{"compound": "thermal ALD of ScSi on Sc/Si-terminated ScSi(010) (axes c < a < b) from ScCp2Cl, then Si2H6", "system": "doses: 10 Pa for 2 s then 100 Pa for 10 s, with 5 s purges", "method": "a mean-field microkinetic model on r²SCAN+rVV10//rev-vdW-DF2 (worse than guessing on published processes)", "remark": "this model missed its lab check; the model has no silicide that is richer in Si; the model has no sink for the precursor's carbon, so any that stays limits growth; no growth of ScSi; that may be false, as this functional puts deposition too far uphill", "net areal density of Sc atoms added per cycle at 100 °C [atoms/nm²]": 0.00}